First-principles data

When the reaction Hf(NMe2)* + 3 F* → Hf vacancy + HfF3(NMe2)(g) at a top Hf atom (originally bonded to 5 F and 1 O) on amorphous HfO2 with 6.7 F per nm² (1.19 nm² cell) is calculated with r2SCAN+rVV10 (remark: not checked against measurements; one patch of a glass that a learned potential made; the surface is metastable, as it has a lower form), the desorption energy of the etch product is 4.64 eV.
We ran rev-vdW-DF2//r2SCAN+rVV10 on the reaction Ni(OCH3)* + Cl* → Ni vacancy + NiCl(OCH3)(g) at a top Ni atom (originally bonded to 5 Cl) on NiCl2(10-14) (1.44 nm² cell) (remark: not checked against measurements) and found that its desorption energy of the etch product is 2.80 eV.
When the reaction AlBr3* → Al vacancy + AlBr3(g) at a top Al atom (originally bonded to 4 F and 2 O) on glassy AlOF (1.39 nm² cell of a rebuilt version of the surface) is calculated with rev-vdW-DF2//r2SCAN+rVV10 (remark: not checked against measurements; a state may be metastable; one site of one small amorphous model), the desorption energy of the etch product is 3.60 eV.
When the reaction Zn(OiPr)* + F* → Zn vacancy + ZnF(OiPr)(g) at a top Zn atom (originally bonded to 4 F and 1 O) on fluorinated wurtzite ZnO(10-10) with 11.9 F/nm² (simulation cell with a 1.34 nm² cross-section parallel to the surface) is calculated with rev-vdW-DF2//r2SCAN+rVV10 (remark: not checked against measurements; the surface is metastable, as it has a lower form), the desorption energy of the etch product is 2.76 eV.
We ran HSE06-D3(BJ)//r2SCAN+rVV10 on the reaction La(py)2* + 3 Cl* → La vacancy + LaCl3(py)2(g) (py = pyridine) at a top La atom (originally bonded to 8 Cl) on (10-10) LaCl3 (simulation cell with a 1.96 nm² cross-section parallel to the surface) (remark: not checked against measurements; a state may be metastable) and found that its desorption energy of the etch product is 4.44 eV.
When the reaction Hf(hfac)4* → Hf(hfac)4(g) at the added Hf atom (originally bonded to 6 F) on HfF4(100) with a single HfF4 unit added (simulation cell with a 1.52 nm² cross-section parallel to the surface) is calculated with HSE06-D3(BJ)//r2SCAN+rVV10 (remark: not checked against measurements; crowded by its periodic images), the desorption energy of the etch product is 1.46 eV.
We ran RPBE//r2SCAN+rVV10 on the reaction AlCl2* + F* → Al vacancy + AlFCl2(g) at a top Al atom (originally bonded to 3 O and 3 F) on fluorinated α-Al2O3(0001) with 15.3×10¹⁴ F/cm² (simulation cell with a 1.37 nm² cross-section parallel to the surface) (remark: not checked against measurements; a state may be metastable) and found that its desorption energy of the etch product is 0.06 eV.
When the reaction Zr(PMe3)2* + 4 F* → Zr vacancy + ZrF4(PMe3)2(g) at a top Zr atom (originally bonded to 6 F) on β-ZrF4 (-111) facet (simulation cell with a 1.80 nm² cross-section parallel to the surface) is calculated with r2SCAN+rVV10 (remark: not checked against measurements; a state may be metastable), the desorption energy of the etch product is 3.01 eV.
We ran r2SCAN+rVV10 on the reaction La(hfac)2* + F* → La vacancy + LaF(hfac)2(g) at a top La atom (originally bonded to 9 F) on LaF3(0001) (1.33 nm² cell) (remark: not checked against measurements; a state may be metastable) and found that its desorption energy of the etch product is 6.06 eV.
When the reaction Al(acnac)* + 2 F* → Al vacancy + AlF2(acnac)(g) (acnac = 4-iminopent-2-en-2-olate) at a top Al atom (originally bonded to 5 F) on α-AlF3(01-12) at its fivefold site (1.92 nm² cell) is calculated with r2SCAN+rVV10 (remark: not checked against measurements), the desorption energy of the etch product is 5.68 eV.
When the reaction Ag(PMe3)2* + Cl* → Ag vacancy + AgCl(PMe3)2(g) at a top Ag atom (originally bonded to 4 Cl) on AgCl(100) (1.81 nm² cell) is calculated with rev-vdW-DF2//r2SCAN+rVV10 (remark: not checked against measurements; a state is an ion pair, not a neutral adsorbed molecule; a state may be metastable; the whole slab distorted, so it may not be the real surface), the desorption energy of the etch product is 2.01 eV.
When the reaction HfBr3* + F* → Hf vacancy + HfFBr3(g) at a top Hf atom (originally bonded to 6 F) on amorphous HfOF2 (1.39 nm² cell) is calculated with rev-vdW-DF2//r2SCAN+rVV10 (remark: not checked against measurements; a state may be metastable; one site of one small amorphous model), the desorption energy of the etch product is 1.95 eV.
When the reaction InCl3(PMe3)2* + 3 H* (on O) → In vacancy holding 3 H + InCl3(PMe3)2(g) at a top In atom (originally bonded to 5 O) on bare bixbyite In2O3(111) (1.78 nm² cell) is calculated with HSE06-D3(BJ)//r2SCAN+rVV10 (remark: not checked against measurements; a state may be metastable), the desorption energy of the etch product is 2.85 eV.
We ran rev-vdW-DF2//r2SCAN+rVV10 on the reaction Sn(CH3COO)4* + 4 H* (on O) → Sn vacancy holding 4 H + Sn(CH3COO)4(g) at a top Sn atom (originally bonded to 5 O) on pristine rutile SnO2(110) (simulation cell with a 1.29 nm² cross-section parallel to the surface) (remark: not checked against measurements; a state may be metastable; crowded by its periodic images; sensitive to the slab's thickness) and found that its desorption energy of the etch product is 2.69 eV.
We ran r2SCAN+rVV10 on the reaction Ga(dmae)* + 2 F* → Ga vacancy + GaF2(dmae)(g) (dmae = 2-dimethylaminoethoxide) at a top Ga atom (originally bonded to 3 F and 2 O) on F-terminated β-Ga2O3(010) (11.6 F/nm²) (simulation cell with a 1.37 nm² cross-section parallel to the surface) (remark: not checked against measurements; the surface is metastable, as it has a lower form) and found that its desorption energy of the etch product is 5.53 eV.
We ran RPBE//r2SCAN+rVV10 on the reaction MgCl2(TMEDA)* + 2 H* (on O) → Mg vacancy holding 2 H + MgCl2(TMEDA)(g) (TMEDA = tetramethylethylenediamine) at a top Mg atom (originally bonded to 5 O) on MgO (100) surface, no adsorbates (simulation cell with a 1.41 nm² cross-section parallel to the surface) (remark: not checked against measurements; a state may be metastable) and found that its desorption energy of the etch product is 0.04 eV.
When the reaction Hf(NH3)* + 4 F* → HfF4(NH3)(g) at the added Hf atom (originally bonded to 6 F) on HfF4(100) with a single HfF4 unit added (simulation cell with a 1.52 nm² cross-section parallel to the surface) is calculated with r2SCAN+rVV10 (remark: not checked against measurements), the desorption energy of the etch product is 2.74 eV.
When the reaction ZrI* + 3 F* → Zr vacancy + ZrF3I(g) at a top Zr atom (originally bonded to already come out onto the surface, 6.4 Å from its site, and has 6 F) on fluorinated monoclinic ZrO2(-111), with 18.0 F per nm² (in a rebuilt form of the surface, 1.33 nm² cell) is calculated with RPBE//r2SCAN+rVV10 (remark: not checked against measurements; the surface has many rebuilt forms, and lower ones may exist; the surface is metastable, as it has a lower form), the desorption energy of the etch product is 0.76 eV.
When the reaction Li(OCH3)* → Li vacancy + Li(OCH3)(g) at a top Li atom (originally bonded to 5 F) on LiF(100) (1.18 nm² cell) is calculated with ωB97M-V//r2SCAN+rVV10 (remark: not checked against measurements), the desorption energy of the etch product is 3.80 eV.
When the reaction Y(hfac)3* → Y vacancy + Y(hfac)3(g) at a top Y atom (originally bonded to 8 F) on (010) YF3 (simulation cell with a 1.66 nm² cross-section parallel to the surface) is calculated with r2SCAN+rVV10 (remark: not checked against measurements; a state may be metastable; crowded by its periodic images), the desorption energy of the etch product is 3.86 eV.
We ran r2SCAN+rVV10 on the reaction SrH2* → Sr vacancy + SrH2(g) at a top Sr atom (originally bonded to 7 F) on (111) SrF2 (simulation cell with a 1.29 nm² cross-section parallel to the surface) (remark: not checked against measurements) and found that its desorption energy of the etch product is 6.41 eV.
When the reaction Ga* + 3 F* → GaF3(g) at the added Ga atom (originally bonded to 6 F) on GaF3(01-12) with a single GaF3 unit added (simulation cell with a 2.01 nm² cross-section parallel to the surface) is calculated with RPBE//r2SCAN+rVV10 (remark: not checked against measurements), the desorption energy of the etch product is 0.95 eV.
We ran rev-vdW-DF2//r2SCAN+rVV10 on the reaction Fe(acac)* + Cl* → Fe vacancy + FeCl(acac)(g) at a top Fe atom (originally bonded to 5 Cl) on (10-14) FeCl2 (simulation cell with a 1.50 nm² cross-section parallel to the surface) (remark: not checked against measurements; includes a rearrangement of the surface; its electronic state is in doubt; the vacancy's form may be peculiar to r2SCAN+rVV10) and found that its desorption energy of the etch product is 1.00 eV.
When the reaction Zr(C2H5)3* + F* → Zr vacancy + ZrF(C2H5)3(g) at a top Zr atom (originally bonded to already come out onto the surface, 6.4 Å from its site, and has 6 F) on F-terminated m-ZrO2(-111) (18.0 F nm⁻²) (1.33 nm² cell of a rebuilt version of the surface) is calculated with HSE06-D3(BJ)//r2SCAN+rVV10 (remark: not checked against measurements; includes a rearrangement of the surface; the surface has many rebuilt forms, and lower ones may exist; the surface is metastable, as it has a lower form), the desorption energy of the etch product is 2.37 eV.